First-principles data

trigonal YSc₃In₂N₆ (P-3m1), neutral vacancy on the indium sublattice, 36-atom cell, from the pure elements / SCAN+rVV10 (remark: doubtful: it includes the strain energy of another functional's geometry) / formation energy 5.67 eV
TaSn2S4Se2 (C2/m), neutral Se interstitial, 27-atom cell, from the pure elements / rVV10 / formation energy 1.21 eV
tetragonal LuSi₂NbO₈ (I-4), neutral vacancy on the niobium sublattice, 48-atom cell, from the pure elements / MACE-MPA-0 (machine-learned potential) / formation energy 15.49 eV
tetragonal PtCu₆Zn (P4/mmm), neutral zinc-on-copper antisite defect (site 1 of 2), 32-atom cell, from the pure elements / r2SCAN+D3(BJ)-ATM+SOC (remark: doubtful: it includes the strain energy of another functional's geometry) / formation energy -0.33 eV
tetragonal LaScGa₂ (P4/mmm), neutral vacancy on the lanthanum sublattice, 32-atom cell, from the pure elements / vdW-DF (remark: doubtful: it includes the strain energy of another functional's geometry) / formation energy 0.95 eV
PdAu7Ag4 (P-1), neutral Pd-on-Ag antisite (next to 3 Ag, 8 Au and 1 Pd), 24-atom cell, from the pure elements / DFT-r2SCAN / formation energy -0.13 eV
YHf5N6 (C2/m), neutral N vacancy (site 2 of 2), 36-atom cell, from the pure elements / DFT-PBEsol (remark: doubtful) / formation energy 3.54 eV
monoclinic Pt₂Cu₃Al₄ (P2/m), neutral vacancy on the copper sublattice (next to 5 Al, 2 Cu and 3 Pt), 36-atom cell, from the pure elements / DFT-r2SCAN / formation energy 0.45 eV
NaFeAlH6 (P312), neutral Al-on-Fe antisite, 72-atom cell, from the pure elements / r2SCAN+rVV10 (remark: doubtful: it includes the strain energy of another functional's geometry) / formation energy 1.04 eV
trigonal YZr₃Al₈ (P3m1), neutral zirconium-on-aluminum antisite defect (site 1 of 4), 36-atom cell, from the pure elements / r2SCAN+SOC / formation energy 1.17 eV
monoclinic MgGa₅ (C2/m), neutral vacancy on the magnesium sublattice, 36-atom cell, Mg-rich / DFT-HSE06 (remark: doubtful: it includes the strain energy of another functional's geometry) / formation energy 0.54 eV
TiSn2PtS8 (P2/m), neutral H interstitial, 24-atom cell, from the pure elements / DFT (LDA) (remark: doubtful: it relaxed to a cell whose proportions differ from the given one's by over 8%) / formation energy -0.18 eV
ZrTiPd (P4/mmm), neutral Zr vacancy, 54-atom cell, from the pure elements / MS-PBEl (remark: doubtful: it includes the strain energy of another functional's geometry) / formation energy 3.34 eV
cubic Hf₃Au₂Al (Fd-3m), neutral gold-on-aluminum antisite defect, 24-atom cell, from the pure elements / DFT-HSE06 (remark: doubtful: it includes the strain energy of another functional's geometry) / formation energy 0.97 eV
trigonal In₂GeSTe₂ (P3m1), neutral tellurium-on-sulfur antisite defect, 24-atom cell, from the pure elements / DFT-r2SCAN / formation energy 0.34 eV
Ti2TaB6 (P-31m), neutral Ti vacancy, 54-atom cell, from the pure elements / optB88-vdW (remark: doubtful: it includes the strain energy of another functional's geometry) / formation energy 3.30 eV
trigonal HfTiN (P3m1), neutral titanium-on-hafnium antisite defect, 27-atom cell, from the pure elements / DFT-r2SCAN / formation energy -0.15 eV
C15b MgLaNi₄, neutral vacancy on the magnesium sublattice, 24-atom cell, from the pure elements / AM05 (remark: doubtful: it includes the strain energy of another functional's geometry) / formation energy 0.88 eV
Sr3Cu2Ge3 (Cmcm), neutral Ge interstitial, 32-atom cell, from the pure elements / r2SCAN+D3(BJ) / formation energy 0.15 eV
tetragonal NbWMo₆ (P4/mmm), neutral tungsten-on-molybdenum antisite defect (site 1 of 3), 32-atom cell, from the pure elements / DFT-r2SCAN / formation energy -0.03 eV
tetragonal Sc₂Pt₈As (P4/mmm), neutral vacancy on the platinum sublattice (site 2 of 3), 33-atom cell, from the pure elements / DFT-HSE06 (remark: doubtful: it includes the strain energy of another functional's geometry) / formation energy 2.21 eV
YAgZrS4 (Imma), neutral H interstitial, 28-atom cell, from the pure elements / DFT-HSE06 (remark: doubtful: it includes the strain energy of another functional's geometry) / formation energy 1.26 eV
orthorhombic Mg₄STe₃ (Pmm2), neutral vacancy on the tellurium sublattice (site 1 of 2), 32-atom cell, from the pure elements / r2SCAN+D3(BJ)-ATM+SOC (remark: doubtful: it includes the strain energy of another functional's geometry) / formation energy 4.04 eV
Ga6PAs5 (P-4m2), neutral Ga vacancy (site 3 of 3), 24-atom cell, from the pure elements / DFT-r2SCAN / formation energy 4.15 eV